Computed values

Formula  Symmetry  Theory  Computed band gap Eg [eV]
Li2Ga7  Cm, monoclinic  HSE06  0.33
HfZrRhCu  Amm2, orthorhombic  r2SCAN  0.00
Na2BiInBr6  R3, rhombohedral  r²SCAN+rVV10  2.55
KBaAsO4  Pnma, orthorhombic  HSE06  6.03
ThPdP2  I-4m2, tetragonal  HSE06  0.00
Cs4KAg3F12  I4/mmm, tetragonal  r2SCAN  0.49
Cs2B12Br12  R-3, rhombohedral  r²SCAN+rVV10  3.16
Na2HgAuBr6  P1, triclinic  HSE06  1.24